r2SCAN+rVV10 gives a surface Ti atom (bonded to 9 Ti, and to N of the adsorbate; level with the adsorbate-free surface's top heavy atom) beside the adsorbed product of the step N2H4 → NHNH2* + H* (N2H4 dissociates at a bond to H) on adsorbate-free Ti (0001) facet (coverage 0.84 × 10¹⁴ cm⁻²) (remark: the product may have lower forms) a d$_{min}$(Ti–Ti) of 2.78 Å, a longest Ti–Ti bond length of 2.98 Å and a distance from surface Ti to the bonded N atom of the adsorbate of 2.15 Å.